Calculated properties

Q: What does r²SCAN give for rhombohedral BeCsBr3 (R3m, #160)?
A: The computed largest E_g near the Fermi energy is 4.904 eV and the computed E_gap (HOMO-LUMO) is 4.904 eV.

Task: estimate the r²SCAN result for La3Ir7Pt2 (C2/m).
Answer: lattice constant a 9.325 angstrom, unit-cell edge length b 5.385 angstrom and cell parameter along the c axis 9.423 angstrom

Task: estimate the r²SCAN result for bromine substituting for selenium (Br_Se) in rhombohedral LaSrAsSe (R3m, #160) (site fraction 1/7) (remark: doubtful).
Answer: substitution energy 0.5 eV

Task: estimate the HSE result for tetragonal YMg5Ca2(1 0 0) surface (I4/mmm, #139) (d_slab = 10.7 Å) (remark: doubtful: it includes the strain energy of another functional's geometry).
Answer: surface energy γ 0.7 J/m²

Q: What does r²SCAN give for a neutral phosphorus monovacancy (V_P) (site 1 of 3) in tetragonal NiIr3La2P4 (P-4m2, #115) (supercell of 40 atoms)?
A: The DOS near E_F (about ±0.4 eV) is 0.539 states/eV per atom.

Task: estimate the GGA-PBEsol result for a thin (0001)-oriented layer of AuCo2Sc4 (approximately 14 Å thick, indexed in the ordered unit cell, with Ti on the outermost Sc sites) (remark: doubtful).
Answer: average nearest-neighbor distance 2.627 angstrom, vertical distance between the top and bottom atoms 12.43 angstrom and distance from a substituent to the closest unsubstituted atom of the slab 2.613 angstrom

Q: What does rVV10 give for a neutral niobium-on-tellurium antisite defect (Nb_Te) (site 2 of 3) in monoclinic NbHfSeTe3 (Pm, #6) (24-atom host supercell, chemical potentials taken from the elemental phases)?
A: The defect formation energy is 3.1 eV.

Task: estimate the GGA-PBEsol result for a (010) film of BeZnS2 (about 7 Å thick ({110} on the underlying cubic axes)).
Answer: computed E_g^dir 3.330 eV